Computed values

| compound | system | method | remark | partial charge of the attacked zirconium from Bader analysis [e] | Bader effective charge of the departing O atom [e] | atoms-in-molecules (AIM) net charge of the molecule's attacking hydrogen [e] | Bader effective charge of the H atom that undergoes transfer [e] |
|---|---|---|---|---|---|---|---|
| amorphous Zr2Al2O7 | reaction Zr-O + H2 → Zr-H + H-O of one molecule with one Zr-O bond, at one 2 Å bond picked for a low product, with the attacked Zr bonded to 6 O, and the leaving O to 3 Zr at angles of 103° and 126° to the bond, at the transition state | r²SCAN+rVV10 | a learned potential made the glass; other bonds change too; the attacked bond doesn't fully break | 2.59 | -1.28 | -0.46 | 0.42 |